The etch step *ReF5 + *F → ReF6(g) (the Re is an adatom, and takes F from the terrace) on F-covered Re(0001) (8.6 F atoms per nm² on the terrace) (1.05 nm² surface cell) was studied in r2SCAN+rVV10 (remark: not checked against measurements; the open-shell product is less sure), where its overall barrier (largest rise from any state to a later one, desorption included) equals 3.41 eV.